DFT results

According to DFT-r2SCAN, a Ga atom (with a share of the trapped electrons; neighbours O at 1.87, 1.91 and 1.94 Å; nearest metal Ga at 2.39 Å; 4.64 Å from the defect) at interstitial H (charge -1; as a hydroxyl; nearest metals Ga at 2.3 Å, Zn at 2.5 Å, In at 2.6 Å, Ga at 3.1 Å and In at 3.1 Å) in amorphous In-Ga-Zn-O (In:Ga:Zn = 2:3:1) (remark: such values missed their lab check; a learned potential made the glass; metals trap two of the electrons, and in HSE06 such forms are almost never as stable as charge +1; includes a lasting rearrangement of the glass) has a ⁷¹Ga NMR quadrupolar coupling parameter C_Q of -27.0 MHz and an electric field gradient asymmetry parameter of 0.47.
According to LAK on r2SCAN geometries, a Ga atom (bonded to 5 O at 1.85 to 2.01 Å) in amorphous Ga-Zn-O with Ga:Zn = 2:1 (non-defective cell, melt-quench realization 6) (remark: such values missed their lab check; a learned potential made the glass) has a ⁷¹Ga NMR quadrupolar coupling parameter C_Q of -9.3 MHz.
According to r2SCAN with semicore states, a Ga atom (bonded to 5 O at 1.88 to 2.03 Å) in amorphous In-Ga-O with In:Ga = 1:2 (non-defective cell, melt-quench realization 5) (remark: such values missed their lab check; a learned potential made the glass) has a ⁷¹Ga NMR quadrupolar coupling parameter C_Q of -15.0 MHz.
According to DFT-r2SCAN, a Ga atom (bonded to 5 O; 3.61 Å from the defect) at an O vacancy holding one H (charge -1; as H on metal; the missing O was bonded to 2 In and 2 Ga; nearest metals Ga at 1.9 Å, In at 2.1 Å, In at 2.2 Å, Ga at 2.3 Å and Ga at 3.6 Å) in amorphous In-Ga oxide (In:Ga = 1:1) (remark: such values missed their lab check; a learned potential made the glass; metals trap two of the electrons, and in HSE06 such forms are almost never as stable as charge +1) has a ⁷¹Ga NMR quadrupolar coupling parameter C_Q of 18.2 MHz and an electric field gradient asymmetry parameter of 0.73.
At the LAK on r2SCAN geometries level, a Ga atom (bonded to 5 O at 1.82 to 2.07 Å) in amorphous In-Ga-Zn-O (In:Ga:Zn = 1:3:6) (non-defective cell, melt-quench realization 6) (remark: such values missed their lab check; a learned potential made the glass) shows a ⁷¹Ga NMR quadrupolar coupling parameter C_Q of -22.6 MHz.
At the LAK on r2SCAN geometries level, a Ga atom (bonded to 5 O; 3.52 Å from the defect) at an O vacancy with one H 2.9 Å away (charge -1; as H on metal; the missing O was bonded to 3 Ga; the metals nearest to the vacant site are Ga at 1.6 Å, Ga at 1.6 Å, Ga at 2.1 Å, Ga at 3.4 Å and Ga at 3.4 Å) in amorphous Ga-Zn-O with Ga:Zn = 5:1 (remark: such values missed their lab check; a learned potential made the glass; metals trap two of the electrons) shows a ⁷¹Ga NMR quadrupolar coupling parameter C_Q of -8.4 MHz.
According to r2SCAN with semicore states, a Ga atom (bonded to 4 O at 1.81 to 1.91 Å) in amorphous Ga-Zn-O with Ga:Zn = 1:1 (non-defective cell, melt-quench realization 4) (remark: such values missed their lab check; a learned potential made the glass) has a ⁷¹Ga NMR quadrupolar coupling parameter C_Q of 20.7 MHz.
At the HSE06 on r2SCAN geometries level, a Ga atom (neighbours O at 1.84, 1.87, 1.87 and 1.92 Å; nearest metal In at 3.17 Å; 2.46 Å from the defect) at interstitial H (charge +1; as a hydroxyl; nearest metals Zn at 2.4 Å, Ga at 2.5 Å, Zn at 2.5 Å, In at 2.9 Å and In at 3.1 Å) in amorphous In-Ga-Zn oxide (In:Ga:Zn = 3:2:1) (remark: such values missed their lab check; a learned potential made the glass) shows a ⁷¹Ga NMR quadrupolar coupling parameter C_Q of 15.3 MHz and an electric field gradient asymmetry parameter of 0.48.
At the DFT-r2SCAN level, a Ga atom (with a share of the trapped electrons; neighbours O at 1.87, 1.91 and 1.93 Å; nearest metal Zn at 2.51 Å; 1.66 Å from the defect) at an O vacancy (charge 0; the missing O was bonded to 1 Ga and 3 Zn; nearest metals Zn at 1.4 Å, Ga at 1.7 Å, Zn at 1.9 Å, Zn at 2.4 Å and Zn at 3.4 Å) in amorphous Ga-Zn-O with Ga:Zn = 1:2 (remark: such values missed their lab check; a learned potential made the glass) shows a ⁷¹Ga NMR quadrupolar coupling parameter C_Q of -15.1 MHz and an electric field gradient asymmetry parameter of 0.52.
At the DFT-r2SCAN level, a Ga atom (bonded to 5 O; 2.98 Å from the defect) at interstitial H (charge -1; as H on metal; nearest metals Ga at 1.6 Å, In at 2.1 Å, Ga at 3.0 Å, Ga at 3.1 Å and Ga at 3.4 Å) in amorphous In-Ga-O with In:Ga = 2:1 (remark: such values missed their lab check; a learned potential made the glass; usually not the lowest form at this charge) shows a ⁷¹Ga NMR quadrupolar coupling parameter C_Q of 11.2 MHz and an electric field gradient asymmetry parameter of 0.61.
According to LAK on r2SCAN geometries, a Ga atom (bonded to 4 O at 1.82 to 1.87 Å) in amorphous In-Ga-Zn oxide (In:Ga:Zn = 3:1:1) (defect-free, quenched sample 6) (remark: such values missed their lab check; a learned potential made the glass) has a ⁷¹Ga NMR quadrupolar coupling parameter C_Q of 16.0 MHz.
According to DFT-r2SCAN, a Ga atom (bonded to 4 O; 3.77 Å from the defect) at an O vacancy with one H 3.4 Å away (charge -1; as H on metal; the missing O was bonded to 3 In and 1 Zn; the metals nearest to the vacant site are Ga at 1.6 Å, In at 1.7 Å, In at 2.4 Å, Zn at 3.0 Å and In at 3.6 Å) in amorphous In-Ga-Zn-O (In:Ga:Zn = 2:1:1) (remark: such values missed their lab check; a learned potential made the glass; metals trap two of the electrons, and in HSE06 such forms are almost never as stable as charge +1) has a ⁷¹Ga NMR quadrupolar coupling parameter C_Q of 19.0 MHz and an electric field gradient asymmetry parameter of 0.70.
According to DFT-r2SCAN, a Ga atom (with a share of the trapped electrons; neighbours O at 1.87, 1.89 and 1.92 Å; nearest metal Zn at 2.35 Å; 3.46 Å from the defect) at interstitial H (charge -1; as a hydroxyl; nearest metals Zn at 2.6 Å, In at 2.7 Å, Ga at 3.4 Å, Ga at 3.5 Å and Zn at 3.6 Å) in low-density a-InGaZnO$_4$ (ρ = 5.24 g/cm³) (remark: such values missed their lab check; a learned potential made the glass; metals trap two of the electrons, and in HSE06 such forms are almost never as stable as charge +1; includes a lasting rearrangement of the glass; the sign means little, as η is near 1) has a ⁷¹Ga NMR quadrupolar coupling parameter C_Q of -24.9 MHz and an electric field gradient asymmetry parameter of 0.98.
At the HSE06 on r2SCAN geometries level, a Ga atom (bonded to 5 O; 3.61 Å from the defect) at an O vacancy holding one H (charge -1; as H on metal; the missing O was bonded to 3 Ga; nearest metals Ga at 1.7 Å, Ga at 1.9 Å, Ga at 2.1 Å, Ga at 3.1 Å and Ga at 3.3 Å) in Ga$_2$O$_3$ in the amorphous state (remark: such values missed their lab check; a learned potential made the glass; metals trap two of the electrons; includes a lasting rearrangement of the glass) shows a ⁷¹Ga NMR quadrupolar coupling parameter C_Q of -14.9 MHz.
According to LAK on r2SCAN geometries, a Ga atom (bonded to 5 O; 3.72 Å from the defect) at interstitial H (charge +1; as a hydroxyl; nearest metals In at 2.7 Å, In at 2.7 Å, In at 2.8 Å, Ga at 3.1 Å and In at 3.5 Å) in amorphous In-Ga oxide (In:Ga = 3:1) (remark: such values missed their lab check; a learned potential made the glass) has a ⁷¹Ga NMR quadrupolar coupling parameter C_Q of 19.4 MHz.
At the r2SCAN with semicore states level, a Ga atom (bonded to 5 O at 1.82 to 2.22 Å) in amorphous In-Ga-Zn-O (In:Ga:Zn = 2:1:2) (non-defective cell, melt-quench realization 6) (remark: such values missed their lab check; a learned potential made the glass) shows a ⁷¹Ga NMR quadrupolar coupling parameter C_Q of 37.6 MHz.